Simulation summary

1. beta-copper aluminum oxide: WC effective mass of electrons 0.55 m_e
2. TiZrO4 [Cmmm], on the lattice of HfZrO4: DFT (r2SCAN) (remark: doubtful) effective mass of electrons 1.06 m_e
3. HfSi3C4 [P3m1, #156], at a pressure of 3 GPa: DFT (PBE) effective mass of electrons 0.45 m_e
4. potassium tritelluride [Pnma, #62], sheared by +1.2% between the [010] and [001] axes: DFT (PBEsol) effective mass of electrons 0.21 m_e
5. Sr2ZrPbO6 [P4/mmm, #123]: WC effective mass of electrons 0.29 m_e
6. Mg2GeSnN4 [Pc, #7], (001) biaxial strain, ε = +2%: DFT (PBEsol) effective mass of electrons 0.18 m_e
7. demicheleite-(Cl) (bismuth sulfochloride) [Pnma, #62], -1.5% axial strain in the [010] direction: r2SCAN+rVV10 effective mass of electrons 0.69 m_e
8. Cd6Hg2MgZnTe10 [Pm, #6], (001) biaxial strain, ε = -2%: DFT (PBE) (remark: doubtful: the gap is so narrow that the bands may be inverted) effective mass of electrons 0.04 m_e